formula	functional	result
oxygen on Al(111) at -2% strain	the mean of r2SCAN and BEEF-vdW	O adsorption energy at 1/4 ML -4.39 eV; O adsorption energy from 1/4 to 1/2 ML -4.59 eV; change in work function at 1/4 ML -0.10 eV; upright O vibration at 1/4 ML 403 cm⁻¹; energy of swapping the top two layers under oxygen 0.00 eV/atom
Ga substituting for Si in plane 3 (site 1, 4 Si neighbors) at the a-Ti₀.₅₀Si₀.₅₀/Si interface, sample 7	DFT-r2SCAN	volume added by the dopant 1.32 Å³; energy left once the dopant is taken out 0.00036 eV; volume change left once the dopant is taken out, in size 0.011 Å³
Se hopping along Si⁴⁺-O-Al(for Si⁴⁺) in amorphous SiO2, model B (across 1: Si-O-Si 114°) at -2.1% strain with charge -1	DFT-HSE06	energy change in the hop -0.640 eV
CF₂-loss channel of (H₃C)₃Si–CF₃	OrbMol (a learned potential, on PBE0 structures)	barrier 1.665 eV; reaction energy 0.761 eV
Σ13 coincidence site lattice boundary on the (134) plane in molybdenum	r2SCAN (our DFT code, on a learned potential's structure, mesh ang: 45)	boundary energy 1.97 J/m²
Ir Σ5(210) GB (×2 cell) + P_i (site 1) + B_i (site 2)	DFT-r2SCAN	segregation energy per defect -1.70 eV; boundary energy -0.0300 J/m²; excess volume 0.757 Å; specific resistance 0.689 fΩ m²
insertion of SiH₂ into the Cl₂HSi–Cl bond	CCSD(T) at the basis limit	binding energy of the complex 23.79 kJ/mol; insertion barrier -11.94 kJ/mol; reaction energy -211.13 kJ/mol
Al_Si at the a-Ti₀.₅₀(Si,Ge)0.50/Si₀.₅Ge₀.₅ contact (sample 2, plane 2, site 2, neighbors: 1 Ti, 2 Ge, 2 Si)	HSE06 + SOC	segregation energy from the bulk -1.16 eV; shift of the electron barrier 0.164 eV
a Σ3(112) grain boundary in W with Si for its roomy atom	r2SCAN (our DFT code, on a learned potential's structure, mesh ang: 48)	segregation energy per defect -0.26 eV
Σ11(332) grain boundary in Rh, second form, with C in hole 1 and S for its roomy atom and C for its tight atom	r2SCAN (our DFT code, on a learned potential's structure, mesh ang: 32)	segregation energy per defect -0.41 eV; boundary energy 0.88 J/m²
S-decorated (101̄4) grain boundary of Ru (interstitial site no. 1)	DFT-r2SCAN	segregation energy per defect -2.70 eV; excess volume 0.572 Å
P hop along Si³⁺–O–Si³⁺ across site 19 (∠Si–O–Si = 138°) in model C of the SiO₂/Si(110) interface	DFT-HSE06	formation energy relative to the atom in crystalline Si 3.08 eV; energy change in the hop 0.09 eV; migration barrier 1.31 eV
B for Si in plane 3 (site 2, with 4 Si as neighbours) at a contact of amorphous Hf0.50Si0.50 on Si, sample 1	a tunnelling model on HSE06 + SOC	log10 of the contact resistivity in Ω cm² -9.18
atomic oxygen on the Tc monolayer supported on Pt(111) at a strain of +2.4%	the mean of r2SCAN and BEEF-vdW	O adsorption energy at 1/4 ML -4.02 eV; O adsorption energy from 1/4 to 1/2 ML -3.51 eV; O adsorption energy from 1/2 to 1 ML -3.08 eV; change in work function at 1/4 ML -0.10 eV; upright O vibration at 1/4 ML 437 cm⁻¹; energy of swapping the top two layers under oxygen 0.58 eV/atom
Cu Σ11(113) grain boundary with S substituted at the tight site	PET-MAD (a learned potential, grain ang: 16, relaxed ang: 11)	segregation energy per defect 0.15 eV; excess volume 1.61 Å
a Σ27(115) grain boundary in Co with O in hole 1	r2SCAN (VASP, cutoff ev: 450, mesh ang: 32)	segregation energy per defect -1.03 eV; boundary energy 0.16 J/m²
Si¹⁺–O–Si⁴⁺ pathway for silicon migration (across 17, Si–O–Si angle of 139°) in model A of the interface between (111) silicon and SiO₂	r2SCAN (VASP, relaxed, arrangements: 3, force limit: 0.015)	formation energy relative to the atom in crystalline Si 3.41 eV
phosphorus atom replacing silicon at film site 1, with 2 titanium and 4 silicon neighbours, in wide sample 4 of an amorphous Ti₀.₅₀Si₀.₅₀ contact to silicon	DFT-r2SCAN	volume added by the dopant -0.107 Å³; energy left once the dopant is taken out 0.0026 eV; volume change left once the dopant is taken out, in size 0.14 Å³
insertion Si(NH₂)(SiH₃) + H₃Si–OH → H₃Si–Si(NH₂)(SiH₃)–OH	MP2 (PySCF, basis: jun-cc-pV(Q+d)Z)	reaction energy -171.19 kJ/mol
oxygen on Nb(110), after 1.3 L of O2 at 350 K	kinetic Monte Carlo on BEEF-vdW (VASP, hop ceiling: 10)	oxygen coverage 0.31 ML
O₂ on a clean Rh monolayer on Ir(111)	BEEF-vdW (Quantum ESPRESSO, free layers: 2, k points: 12, layers: 4)	O2 dissociation barrier 0.00 eV; O2 dissociative adsorption energy -3.51 eV
Σ5 (310) grain boundary in molybdenum with sulfur replacing the host atom at the spacious site	LDA (Quantum ESPRESSO, on a learned potential's structure, mesh ang: 32)	segregation energy per defect -2.15 eV; boundary energy -0.42 J/m²
O-covered Sc(0001) under a strain of +0.7%	HSE06 (our DFT code, free layers: 3, k points: 12, layers: 7)	O adsorption energy at 1/4 ML -6.89 eV; change in work function at 1/4 ML -0.28 eV
single Al hop via Si⁰-Si²⁺-O (Si(001)/SiO₂ interface, model B, entry #34, r(Si-Si) = 2.34 Å, θ(Si-O-Si) = 145°)	DFT-HSE06	formation energy relative to the atom in crystalline Si 2.05 eV
H hopping along Si⁰-Si²⁺-O at a thick Si(001)/SiO2 interface, model H (entry 20: Si-Si 2.41 Å, Si-O-Si 140°) with charge +1	DFT-HSE06	formation energy relative to the atom in crystalline Si and a host with the same charge -1.55 eV
a Σ5(310) grain boundary in Mo with C in hole 1 and S for its roomy atom and S for its tight atom, in a 3-fold cell	DFT-r2SCAN	excess volume 1.11 Å; specific resistance 1.253 fΩ m²
HCOF leaving F2(H3SiO)Si-OCHF2	CCSD(T) at the basis limit	barrier 1.327 eV
insertion SiH₂ + H₃CH₂Si–OH → H₃CH₂Si–SiH₂–OH	ωB97M-V (PySCF)	binding energy of the complex 68.94 kJ/mol
sample 13 of silicon contacted by amorphous Ti₀.₅₀Si₀.₅₀ with the Si atom at site 2 of plane 1 (adjacent to 2 Ti and 3 Si) replaced by S	HSE06 + SOC	segregation energy from the bulk -1.61 eV; shift of the electron barrier -0.186 eV
CO₂-loss channel of F(H₃SiO)₂Si–OCOF	MP2 (Psi4, basis: jun-cc-pV(Q+d)Z)	reaction energy -1.125 eV
Sn for Ge in plane 2 (site 4, with 1 Ti, 3 Ge and 1 Si as neighbours) at a contact of amorphous Ti0.33(Si,Ge)0.67 on Si0.5Ge0.5, sample 4	DFT-r2SCAN	volume added by the dopant 6.19 Å³; energy left once the dopant is taken out 0.00044 eV; volume change left once the dopant is taken out, in size 0.24 Å³
3-fold supercell of the rhodium Σ = 19 (331) grain boundary (form II) with H occupying interstice 2 and O in place of the tightly packed host atom	PET-MAD (a learned potential)	segregation energy per defect -0.31 eV; boundary energy 1.15 J/m²; excess volume 0.562 Å